First-principles data

Formula	Symmetry	Method	Compression modulus [GPa]
tetragonal Pt7SnSb2	I4/mmm, No. 139	PET-OMat-S (machine-learned potential)	162